Simulation summary

Compound  Space group  System  experiment  Theory  Remark  Calculated lowest direct band-gap energy E_dir [eV]
vacancy-ordered double perovskite Cl₆K₂Ti  No. 225  -0.8% axial strain in the [110] direction  -  DFT-LDA  -  1.949
In₄N₈Sc₃Y  No. 156  -  -  HSEsol  -  1.877
WMo2Si6  C222  +0.5% biaxial strain in the (010) plane  -  SCAN  doubtful: the gap is so narrow that the bands may be crossed or inverted  0.751
Na₂NbO₆Ta  No. 146  -  -  PBE0@PBE  -  6.964
stannite CuGaS₄Zn₂  -  +1.5% axial strain along [001] at fixed cross-section  -  r2SCANh  -  2.478
Br₂Cd₃Cl₂F₂  No. 69  +1% axial strain in the [001] direction  -  HSE06@PBE  -  3.338
ordered MoS₁.₅Se₀.₅  No. 156  -  -  PBE0@PBE  -  2.474
In3AlN4  Pm  -1.5% biaxial strain in the (100) plane  -  DFT (PBEsol)  -  0.322
Ge₄S₂SeTe  No. 6  +2% biaxial strain parallel to (001)  -  HSE06@PBE  -  1.270
As₂Se₃  -  2D sheet  -  HSE06@PBE  -  1.637
CsCuNa₂Se₂  No. 99  same cell size and shape as CsNa₂CuTe₂  -  HSEsol  -  1.390
Ba₂O₆SnTi  No. 123  +1.2% axial strain in the [001] direction  -  LDA+U  -  2.470
InSbSe₂Te  No. 160  -  -  PBE+D3(BJ)  doubtful: the gap is so narrow that the bands may be crossed or inverted  0.282
Ge7Si  C2/m  +0.5% biaxial strain in the (001) plane  -  GFN1-xTB (tight binding)  doubtful: the gap is so narrow that the bands may be crossed or inverted  0.111
Hf₂O₁₀SnZr₂  No. 166  -  -  r2SCAN meta-GGA  -  3.795
tetragonal OSn  -  +1% biaxial strain parallel to (001)  unstrained OSn (P4/nmm): smallest direct gap 2.5 eV  DFT-LDA  -  1.860